With TASK on r²SCAN geometries, we obtain for MgZnO2:Al (Pmc2₁, No. 26) with Al substituting for 3.12% of the Zn (6.6×10²⁰ cm⁻³) (ordered alloy, periodic array of neutral dopants, at the undoped r2SCAN lattice, no spin-orbit coupling) (remark: not checked against measurements) a ΔE_VBM (doped minus undoped, host cores aligned) of -0.001 eV, a Bloch spectral weight of the VB edge of 92 %, an Al-projected weight of the valence-band edge of 0.0 %, a conduction-band shift ΔEc relative to the undoped crystal, aligned at the host cores of -0.058 eV, a spectral weight retained by the conduction band edge of 100 % and an Al character of the CBM of 0.5 %.
Calculations on an ordered monolayer of the phosphonic acid C4H11O3P (R-PO(OH)2 → RPO3H* + H*, R = butyl, H* on a surface anion) on uncovered β-Ga2O3 (010) surface (2.91 molecules per nm², 2 per cell) with r²SCAN+rVV10 on rev-vdW-DF2 geometries (remark: not checked against measurements; the uncoated surface has a lower, rebuilt form; protons moved, so the layer isn't quite the equation's product; includes a rearrangement of the surface) yield a monolayer formation energy per molecule from the uncoated substrate and the vapor (negative values favorable) of -4.50 eV.
Calculations on CH3 adsorbed on Al-terminated RuAl(100) precovered with 2.5 Me-amd per nm² (1.61 nm² cell, Me-amd: N,N'-dimethylacetamidinate) with r²SCAN+rVV10//rev-vdW-DF2 (remark: the same calculation in rev-vdW-DF2 missed its lab check on clean surfaces; the clean surface's cell may differ in width) yield an adsorption energy difference from the bare surface (positive if weaker) of -0.08 eV.
With r²SCAN+rVV10//rev-vdW-DF2, we obtain for the reaction AlCl3* → AlCl2* + Cl* on Al/Cu-terminated θ-CuAl2(101) (remark: the same calculation in rev-vdW-DF2 missed its lab check) an Ea from the adsorbed reactant of 0.05 eV and a transition-state energy referenced to the vapor-phase reactant of -1.73 eV.
Calculations on F-43m AlAs with [Zn_Al] = 1.4×10²¹ cm⁻³ (6.25% of Al sites) (periodic array of neutral dopants, at the undoped r2SCAN lattice, no spin-orbit coupling) with r2SCAN (remark: the same calculation in HSE06 missed its lab check) yield a calculated doping-induced band gap change between the host-like band edges of -0.050 eV.
Calculations on an O atom (bonded to 3 Ga and 1 Zn; to 3 Ga without the defect; 3.45 Å from the defect) at interstitial H (charge +1; as a hydroxyl; nearest metals Ga at 2.5 Å, Ga at 2.6 Å, Ga at 2.6 Å, Ga at 2.7 Å and Ga at 3.3 Å) in amorphous Ga-Zn-O with Ga:Zn = 5:1 with LAK on r²SCAN geometries (remark: such values missed their lab check; a learned potential made the glass; includes a lasting rearrangement of the glass) yield a C_Q (e²qQ/h) of ¹⁷O of 3.88 MHz.
Calculations on an O atom (bonded to 4 Zn; 3.13 Å from the defect) at an O vacancy (charge +2; the missing O was bonded to 1 Ga and 2 Zn; nearest metals Zn at 2.0 Å, Ga at 2.0 Å, Zn at 2.2 Å, Ga at 3.2 Å and Zn at 3.2 Å) in amorphous Ga-Zn-O with Ga:Zn = 1:2 with LAK on r²SCAN geometries (remark: such values missed their lab check; a learned potential made the glass; includes a lasting rearrangement of the glass) yield a C_Q (e²qQ/h) of ¹⁷O of 2.89 MHz.
With r²SCAN+rVV10, we obtain for free-standing GeO2 in the rutile structure (P42/mnm, (110) slab, thickness = 6 cation layers) (2×1 cell, bare, doped with 2 Sc for Ge and 1 O vacancy per 36 Å² cell, dopants in the outermost cation layer) (remark: not checked against measurements) a dopant-induced mean bond-vector change of cation layer 1 (layers counted from the face near the dopants) of 1.10 Å, a dopant-induced mean bond-vector change of cation layer 2 (layers counted from the face near the dopants) of 0.19 Å, a dopant-induced mean bond-vector change of cation layer 3 (layers counted from the face near the dopants) of 0.04 Å, a dopant-induced mean bond-vector change of cation layer 4 (layers counted from the face near the dopants) of 0.01 Å, a dopant-induced mean bond-vector change of cation layer 5 (layers counted from the face near the dopants) of 0.01 Å and a dopant-induced mean bond-vector change of cation layer 6 (layers counted from the face near the dopants) of 0.01 Å.